Simulation summary

Crystal; Space group; System; Functional; Result
MnS; R-3m; -; DFT-PBEsol; "lattice constant a 3.573 Å; lattice constant c 8.652 Å"
C2HfZr; R-3m, rhombohedral; B_C center, 1 out of 14; DFT-PBEsol; density of states within about 0.4 eV of the Fermi level 0.166 states/eV per atom